We ran rev-vdW-DF2 on the reaction SiHCl3* → SiHCl2* + Cl* on Si-terminated NiSi2(111) (remark: this method missed its lab check) and found that its E_a from the adsorbed reactant is 0.49 eV and its transition-state energy relative to the gas-phase reactant is 0.10 eV.
We ran r2SCAN on HSE06 geometries on Fe on Al's site in alpha-Al2O3 in R-3c (charge -1, spin 2, about C1 symmetry, nucleus: O with 3 Al at 1.80 to 1.92 Å and 1 Fe at 2.00 Å, 2.0 Å from the atom with the most spin) (remark: in a test radical the isotropic part was over 25% off the all-electron value) and found that its ¹⁷O isotropic hyperfine coupling constant is -10.4 MHz and its uniaxial hyperfine constant b of the oxygen-17 nucleus (A∥ = a + 2b) is -2.16 MHz.
We ran transition-state theory on PBEsol on an isolated Rh adatom at an W-alloyed A-type step edge on Rh(111) (W in alternate edge sites) (remark: the same calculation in r2SCAN+rVV10 missed its lab check on barriers; the added element's arrangement is assumed) and found that its per-path rate constant for adatom hopping on the terrace at 25 °C is 5.9e+07 s⁻¹, its per-path rate constant for adatom hopping on the terrace at 100 °C is 5e+08 s⁻¹, its per-path rate constant for adatom hopping on the terrace at 250 °C is 5.6e+09 s⁻¹ and its per-path rate constant for adatom hopping on the terrace at 400 °C is 2.1e+10 s⁻¹.
When an In atom (neighbours O at 2.07, 2.12, 2.12, 2.18 and 2.18 Å; nearest metal Zn at 2.91 Å; 4.66 Å from the defect) at an O vacancy holding one H (charge 0; as H on metal; the missing O was bonded to 1 Ga and 3 Zn; nearest metals Zn at 1.8 Å, Ga at 1.8 Å, Zn at 2.9 Å, Zn at 3.4 Å and Zn at 3.4 Å) in amorphous In-Ga-Zn oxide (In:Ga:Zn = 1:1:2) is calculated with HSE06 on r2SCAN geometries (remark: not checked against measurements; a learned potential made the glass; this method's Ga and In couplings were 30 to 70% too small in two measured radicals; the isotropic part lacks core polarization; this form is never the stable one in HSE06), the Fermi contact term for ¹¹⁵In is 41.2 MHz, the smallest-magnitude eigenvalue of the In-115 hyperfine matrix is 38.5 MHz, the ¹¹⁵In A-tensor principal value (middle by absolute value) is 39.0 MHz and the largest-magnitude principal value of the ¹¹⁵In hyperfine tensor is 46.1 MHz.
When bond cleavage in Si3H8* yielding SiH3SiH2* and SiH3* on the Sc/Si-terminated (010) facet of ScSi (axes chosen so that c < a < b) is calculated with harmonic transition-state theory on RPBE//rev-vdW-DF2 (remark: it probably has a faster way to split), the log₁₀ of the forward rate constant k_f (s⁻¹) at 200 °C is 12.6, the log₁₀ of the forward rate constant k_f (s⁻¹) at 300 °C is 12.8, the log₁₀ of the forward rate constant k_f (s⁻¹) at 400 °C is 12.9, the log10 of the reverse rate coefficient in s⁻¹ per surface site at 300 °C, for unit coverages of the reacting species is 4.6 and the log10 of the fraction of gas-phase collisions with the surface that lead to reaction at 300 °C is 0.0.
We ran r²SCAN on a Ga atom (bonded to 4 O; 3.81 Å from the defect) at interstitial H (charge -1; as H on metal; nearest metals Zn at 1.7 Å, In at 2.1 Å, Zn at 2.9 Å, In at 2.9 Å and Ga at 3.3 Å) in low-density a-InGaZnO4 (ρ = 4.75 g/cm³) (remark: such values missed their lab check; a learned potential made the glass; usually not the lowest form at this charge) and found that its C_Q(⁷¹Ga) is -20.5 MHz and its electric field gradient asymmetry parameter is 0.40.
We ran ωB97X-D3(BJ) on gaseous GaMe(tBu)⁺ (singlet, cation of: (tert-butyl)(methyl)gallium) and found that its ZPE correction is 4.289 eV.
We ran HSE on a C dangling bond back-bonded to three Si atoms near the interface of SiO2 on the polar faces of 4H-SiC (model 2) (depth 0.9 Å in the 4H-SiC, SiO2 on C-face (000-1), interface 2) (remark: one site in one model; this method failed its lab check) and found that its effective Hubbard correlation energy U of the defect at charge 0 is 2.03 eV.